First-principles data

PBE+U run on Gd3O4Br in Cmcm finished: net magnetic moment μ = 0.00 Bohr magnetons per atom